Simulation summary

compound & space group & functional & shear modulus [GPa] & Young's modulus of elasticity [GPa] & experimental value \\
\hline
IrSb & P6$_3$/mmc & PBEsol & 63 & 170 & - \\
α-Al2O3 & R-3c & r²SCAN+rVV10 & 167 & 412 & shear modulus 163.2 GPa (corundum, 298 K, isotropic average), Young's modulus 400 GPa (corundum) \\
HfIn$_2$S$_3$ & P2$_1$/m & r2SCAN & 11 & 28 & - \\
CaCeP$_2$O$_8$ & I$\bar{4}$m2 & r²SCAN+rVV10 & 52 & 138 & - \\
Th4Co3Sb8 & P-42m & r²SCAN+rVV10 & 51 & 130 & - \\
antiperovskite Ba3SnO & Pm-3m & r²SCAN+rVV10 & 29 & 71 & - \\
Ho$_5$NiPb$_3$ & No. 193 & r2SCAN & 37 & 94 & - \\
In$_3$AsP$_2$ & Cc & r²SCAN+rVV10 & 32 & 83 & - \\
rock-salt MgS & Fm-3m & r2SCAN & 58 & 139 & - \\
Ca3Ge2P4 & P21/c & r2SCAN & 42 & 101 & - \\
MnU & Fd$\bar{3}$m & PBEsol & 82 & 212 & - \\
Pd$_2$Te & Pnma & r2SCAN & 17 & 49 & - \\